Q: What does r²SCAN give for SrPtAsO6 (space group P312)?
A: The optical absorption per unit volume of a small spherical particle in water between 400 and 700 nm is 4.1 μm²/μm³ and the optical absorption per unit volume of a small spherical particle in water between 700 and 1350 nm is 5.1 μm²/μm³.

Q: What does r²SCAN give for Ni₃Pt₂Zn₄ (space group #12)?
A: The optical absorption per unit volume of a small spherical particle in water between 400 and 700 nm is 20 μm²/μm³ and the optical absorption per unit volume of a small spherical particle in water between 700 and 1350 nm is 4.4 μm²/μm³.

Q: What does r²SCAN give for ScNbSb (space group #62)?
A: The optical absorption per unit volume of a small spherical particle in water between 400 and 700 nm is 14 μm²/μm³ and the optical absorption per unit volume of a small spherical particle in water between 700 and 1350 nm is 4.8 μm²/μm³.

Q: What does r²SCAN give for LaYS₂ (space group #123)?
A: The optical absorption per unit volume of a small spherical particle in water between 400 and 700 nm is 56 μm²/μm³ and the optical absorption per unit volume of a small spherical particle in water between 700 and 1350 nm is 6.1 μm²/μm³.

Q: What does r²SCAN give for LaNi₄Sn (space group #65)?
A: The optical absorption per unit volume of a small spherical particle in water between 400 and 700 nm is 22 μm²/μm³ and the optical absorption per unit volume of a small spherical particle in water between 700 and 1350 nm is 5.0 μm²/μm³.

Q: What does r²SCAN give for Sc₃PtAg₂ (space group #65)?
A: The optical absorption per unit volume of a small spherical particle in water between 400 and 700 nm is 29 μm²/μm³ and the optical absorption per unit volume of a small spherical particle in water between 700 and 1350 nm is 8.3 μm²/μm³.

Q: What does r²SCAN give for Ni₂ZnAl (space group #225)?
A: The optical absorption per unit volume of a small spherical particle in water between 400 and 700 nm is 29 μm²/μm³ and the optical absorption per unit volume of a small spherical particle in water between 700 and 1350 nm is 6.8 μm²/μm³.

Q: What does r²SCAN give for Ba₂Mg₃AlSn₄ (space group #115)?
A: The optical absorption per unit volume of a small spherical particle in water between 400 and 700 nm is 11 μm²/μm³ and the optical absorption per unit volume of a small spherical particle in water between 700 and 1350 nm is 6.7 μm²/μm³.

Task: estimate the r²SCAN result for SrCuZnGa₂ (space group #119).
Answer: optical absorption per unit volume of a small spherical particle in water between 400 and 700 nm 22 μm²/μm³ and optical absorption per unit volume of a small spherical particle in water between 700 and 1350 nm 6.2 μm²/μm³

Task: estimate the r²SCAN result for V3C2P (space group P63/mmc).
Answer: optical absorption per unit volume of a small spherical particle in water between 400 and 700 nm 14 μm²/μm³ and optical absorption per unit volume of a small spherical particle in water between 700 and 1350 nm 5.1 μm²/μm³

Task: estimate the r²SCAN result for Nb₃CoAl₃Ge₂ (space group #189).
Answer: optical absorption per unit volume of a small spherical particle in water between 400 and 700 nm 14 μm²/μm³ and optical absorption per unit volume of a small spherical particle in water between 700 and 1350 nm 3.4 μm²/μm³

Q: What does r²SCAN give for Y₂ScRu (space group #44)?
A: The optical absorption per unit volume of a small spherical particle in water between 400 and 700 nm is 17 μm²/μm³ and the optical absorption per unit volume of a small spherical particle in water between 700 and 1350 nm is 6.4 μm²/μm³.

Task: estimate the r2SCAN+rVV10 result for Ba₂YSe₃ (space group #164).
Answer: optical absorption per unit volume of a small spherical particle in water between 400 and 700 nm 2.4 μm²/μm³ and optical absorption per unit volume of a small spherical particle in water between 700 and 1350 nm 27 μm²/μm³

Task: estimate the r²SCAN result for TiPt₈Zn₂ (space group #12).
Answer: optical absorption per unit volume of a small spherical particle in water between 400 and 700 nm 10 μm²/μm³ and optical absorption per unit volume of a small spherical particle in water between 700 and 1350 nm 3.4 μm²/μm³

Task: estimate the r²SCAN result for Pd₆Bi (space group #166).
Answer: optical absorption per unit volume of a small spherical particle in water between 400 and 700 nm 19 μm²/μm³ and optical absorption per unit volume of a small spherical particle in water between 700 and 1350 nm 4.4 μm²/μm³

Task: estimate the r²SCAN result for Y₂Cu₃Ga₆ (space group #189).
Answer: optical absorption per unit volume of a small spherical particle in water between 400 and 700 nm 12 μm²/μm³ and optical absorption per unit volume of a small spherical particle in water between 700 and 1350 nm 5.9 μm²/μm³